[r²SCAN with HSE06 band edges] ordered Cd0.8Zn0.2S (R3m), lithium replacing zinc: unpaired electrons (charge +1) = 0.00, unpaired electrons (charge 0) = 1, unpaired electrons (charge -1) = 0.00
[r²SCAN with HSE06 band edges] AlZnPSe (R3m), indium replacing zinc: unpaired electrons (charge +1) = 0.00, unpaired electrons (charge 0) = 1, unpaired electrons (charge -1) = 0.00
[r²SCAN with HSE06 band edges] Ca3WO6 (P21/c), F on O's site, site 4e at 0.26 0.73 0.43 (remark: further charges may be stable): unpaired electrons (charge +1) = 0.00, unpaired electrons (charge 0) = 1
[r²SCAN with HSE06 band edges] Li8N2Se (I41md), lithium vacancy, position 4a, x/a = 0, y/b = 0, z/c = 0.42 (remark: further charges may be stable): unpaired electrons (charge 0) = 1, unpaired electrons (charge -1) = 0.00
[r²SCAN with HSE06 band edges] BeSiAsP (I212121), beryllium vacancy (remark: further charges may be stable): unpaired electrons (charge +2) = 0.00, unpaired electrons (charge -1) = 1, unpaired electrons (charge -2) = 0.00
[r²SCAN+rVV10 with HSE06 band edges] SnMgSb2 (I-42d), niobium replacing tin: unpaired electrons (charge +1) = 0.00, unpaired electrons (charge 0) = 1, unpaired electrons (charge -1) = 2
[r²SCAN with HSE06 band edges] C-type dysprosium oxide, silicon replacing oxygen: unpaired electrons (charge +4) = 0.00, unpaired electrons (charge +3) = 1, unpaired electrons (charge +2) = 0.00, unpaired electrons (charge 0) = 0.00, unpaired electrons (charge -2) = 0.00
[r²SCAN with HSE06 band edges] Al2Ca3Si3O12 (Ia-3d), oxygen vacancy: unpaired electrons (charge +2) = 0.00, unpaired electrons (charge +1) = 1, unpaired electrons (charge 0) = 0.00, unpaired electrons (charge -1) = 1
[r²SCAN with HSE06 band edges] BeP2 (beryllium diphosphide) (C2/c), germanium replacing phosphorus, 4e (0, 0.56, 0.25): unpaired electrons (charge 0) = 1, unpaired electrons (charge -1) = 0.00
[r²SCAN with HSE06 band edges] YP5 (yttrium pentaphosphide) (P21/m), silicon replacing phosphorus, 4f site at (0.38, 0.59, 0.05): unpaired electrons (charge 0) = 1, unpaired electrons (charge -1) = 0.00
[r²SCAN with HSE06 band edges] La2Ti2O7 (P21), interstitial La (remark: further charges may be stable): unpaired electrons (charge +3) = 0.00, unpaired electrons (charge +2) = 1
[r²SCAN with HSE06 band edges] Na2RbBO3 (Pmmn), nitrogen replacing oxygen, 4f site at (0.54, 0.25, 0.66) (remark: further charges may be stable): unpaired electrons (charge 0) = 1, unpaired electrons (charge -1) = 0.00
[r²SCAN with HSE06 band edges] Li4SrP2 (R-3m), interstitial P (remark: further charges may be stable): unpaired electrons (charge +3) = 0.00, unpaired electrons (charge +2) = 1, unpaired electrons (charge 0) = 1, unpaired electrons (charge -1) = 0.00
[r²SCAN with HSE06 band edges] Nb2O13Se4 (Pc), titanium replacing niobium, position 2a, x/a = 0.35, y/b = 0.49, z/c = 0.89: unpaired electrons (charge +2) = 1, unpaired electrons (charge +1) = 0.00, unpaired electrons (charge -1) = 0.00
[r²SCAN with HSE06 band edges] ZnGa2O4 (zinc gallate) (Imma), magnesium replacing gallium, position 4a, x/a = 0, y/b = 0, z/c = 0 (remark: further charges may be stable): unpaired electrons (charge 0) = 1, unpaired electrons (charge -1) = 0.00
[r²SCAN+rVV10 with HSE06 band edges] RbBSe3 (P21/c), bromine replacing selenium, 4e (0.04, 0.69, 0.86): unpaired electrons (charge +1) = 0.00, unpaired electrons (charge 0) = 1, unpaired electrons (charge -1) = 0.00
[r²SCAN+rVV10 with HSE06 band edges] In2MoO10Te2 (P21/c), tin replacing indium, 4e (0.18, 0.74, 0.13): unpaired electrons (charge +1) = 0.00, unpaired electrons (charge 0) = 1, unpaired electrons (charge -1) = 0.00
[r²SCAN with HSE06 band edges] Hg2P2O7·2H2O (P-1), sulfur replacing oxygen, 2i position, fractional coordinates 0.16, 0.76, 0.02 (remark: further charges may be stable): unpaired electrons (charge +1) = 1, unpaired electrons (charge 0) = 0.00
[r²SCAN with HSE06 band edges] Sr3SbBO3 (P63/mmc), beryllium replacing boron (remark: further charges may be stable): unpaired electrons (charge 0) = 1, unpaired electrons (charge -1) = 0.00
[r²SCAN with HSE06 band edges] K3P6N11 (P4132), nitrogen vacancy, 12d: 0.12, 0.2, 0.45 (remark: further charges may be stable): unpaired electrons (charge +1) = 0.00, unpaired electrons (charge 0) = 1, unpaired electrons (charge -1) = 0.00, unpaired electrons (charge -2) = 1, unpaired electrons (charge -3) = 0.00
[r²SCAN with HSE06 band edges] CuBS2 (I-42d), phosphorus replacing sulfur: unpaired electrons (charge 0) = 1, unpaired electrons (charge -1) = 0.00
[r²SCAN with HSE06 band edges] Ag6W3O20Te4 (C2/c), antimony replacing tellurium, crystallographic site 8f, atomic coordinates (0.23, 0.37, 0.65) (remark: further charges may be stable): unpaired electrons (charge 0) = 1, unpaired electrons (charge -1) = 0.00
[r²SCAN with HSE06 band edges] ordered Cd0.5Zn0.5S (Pmc21), sulfur on the zinc site (remark: further charges may be stable): unpaired electrons (charge +2) = 0.00, unpaired electrons (charge +1) = 1, unpaired electrons (charge 0) = 0.00, unpaired electrons (charge -2) = 0.00
[r²SCAN with HSE06 band edges] SnTi2O6 (P-31m), titanium interstitial (remark: further charges may be stable): unpaired electrons (charge +4) = 0.00, unpaired electrons (charge +3) = 1